DFT results

Calculations on Be<sub>2</sub>PO<sub>2</sub>F<sub>5</sub> (P1, No. 1) with PBE yield a V/N of 23 Å³ per atom. Calculations on Ni2MnTeO6 (R3) with r2SCAN+U yield a V/N of 11 Å³ per atom. With r2SCAN, we obtain for VAs<sub>2</sub> (C2/m, No. 12) a V/N of 16 Å³ per atom. With r2SCAN, we obtain for ZrNi2ZnBi2 (P-4m2) a V/N of 20 Å³ per atom.